First-principles data

| crystal | case | functional | remark | result |
|---|---|---|---|---|
| bare alpha-Al₂O₃ (0001) | Cl atom (bonded to Ta; Cl-Ta 2.36 Å) of intact adsorbed TaCl5, surface coverage 0.73 nm⁻² | r2SCAN ΔSCF on r2SCAN+rVV10 geometries | not checked against measurements | Cl 2p3/2 core-electron binding-energy shift relative to molecular TaCl₅ in the gas phase, Cl bound to Ta, mean over 5 atoms -2.56 eV; initial-state Cl 2p3/2 core-level shift vs. Cl bonded to Ta in gas-phase TaCl₅, averaged over 5 such atoms -1.42 eV; final-state relaxation contribution to the Cl 2p3/2 core-level binding-energy shift vs. gaseous TaCl₅ (Cl bonded to Ta, mean over 5 such atoms) -1.14 eV |
| amorphous HfO₂ surface with OH at an areal density of 6.7 nm⁻² | Cl atom (bonded to Si, and to Hf of the surface) of intact adsorbed Si2Cl6, surface coverage 0.84 nm⁻² | r2SCAN ΔSCF on r2SCAN+rVV10 geometries | not checked against measurements; one small patch, and a learned potential made the glass; at best metastable, as a reacted form is lower | Cl 2p3/2 binding energy shift relative to Cl bonded to Si in gas-phase Si₂Cl₆ -3.59 eV; initial-state contribution to the Cl 2p3/2 core-level shift relative to Cl bonded to Si in gas-phase Si₂Cl₆ -2.16 eV; Cl 2p3/2 BE shift due to final-state effects, referenced to Cl bound to Si in Si₂Cl₆ vapor -1.43 eV |
| adsorbate-free wurtzite-type ZnO(101̄0) | Cl atom (in Cl3Si; bonded to Si; one of 2 alike) of the adsorbed product of the step SiCl3* → SiCl2* + Cl* (earlier: Si2Cl6 dissociates at its bond to SiCl3; SiCl3 = trichlorosilyl), surface coverage 0.75 nm⁻² | r2SCAN ΔSCF on r2SCAN+rVV10 geometries | not checked against measurements; the product may have lower forms | Cl 2p3/2 binding energy shift relative to Cl bonded to Si in gas-phase Si₂Cl₆ -2.11 eV; initial-state contribution to the Cl 2p3/2 core-level shift relative to Cl bonded to Si in gas-phase Si₂Cl₆ -1.00 eV; Cl 2p3/2 BE shift due to final-state effects, referenced to Cl bound to Si in Si₂Cl₆ vapor -1.11 eV |